Compound & Symmetry & System & Method & Result & measured \\
\hline
Bi$_6$CaIn$_3$Sr$_2$ & C2/m, No. 12 & applied [001]–[010] shear of +3% & PET-OMat-S (machine-learned potential) & lowest optical phonon at the zone centre (negative if imaginary) 18.06 cm⁻¹ & - \\
antifluorite GeMg$_2$ & Fm$\bar{3}$m, No. 225 & - & GGA-PBEsol & bulk modulus 53 GPa & bulk modulus = 54.6 GPa (Voigt average from measured stiffnesses) \\